Computed values

formula; symmetry; system; method; γ_surf [J/m^2]
beta-PtO2 (110) surface; -; -; r2SCAN+U+rVV10; 1.8
SrZnO2 (011) surface; Pnma; -; r2SCAN+rVV10; 1.4
Hf3OsCu2; P4/mmm; (001) surface; r2SCAN; 2.0
CaLa2TiO6 (010) surface; P21/c; -; r2SCAN; 1.0
YAgSe2 (001) surface; P212121; -; r2SCAN; 0.5
LaAg2Ga3 (20-21) surface; P6/mmm; -; r2SCAN; 0.9
(XeF2)8(PF5)(IF5)7 (001) surface; I4; -; r2SCAN+rVV10; 0.1
YPd2Si2; I4/mmm; (101) surface; PBEsol; 1.8
A15 Mo3Ga (321) surface; -; -; r2SCAN; 3.0
V20PdSi4C7; Cmm2; (101) surface; r2SCAN; 2.6
CdGa2SnAs4 (100) surface; I-42m; -; r2SCAN+rVV10; 0.8
Zr4PtGa; I422; (101) surface; r2SCAN; 1.8